We ran PBEsol on a Sc-for-Ta substitution in TiTaV2Ge2 (P4mm) (1 in every 4 substituted) and found that its electronic DOS in a window of about ±0.4 eV centered on the Fermi energy is 0.523 states/eV per atom.
When La2Au3ZnGa4 (P-4m2) is calculated with PBEsol, the electronic DOS in a window of about ±0.4 eV centered on the Fermi energy is 0.464 states/eV per atom.
We ran GAM on a W-for-Pd substitution in Pd2B (Pnnm) (1 in every 16 substituted) and found that its electronic DOS in a window of about ±0.4 eV centered on the Fermi energy is 0.340 states/eV per atom.
We ran WC on Au (Fm-3m) and found that its electronic DOS in a window of about ±0.4 eV centered on the Fermi energy is 0.322 states/eV per atom.